Calculated properties

PBEsol run on Al2 Ga1 N3 (C222), biaxial ε∥ = +1%, (100) plane (remark: doubtful) finished: electron effective mass = 0.28 m₀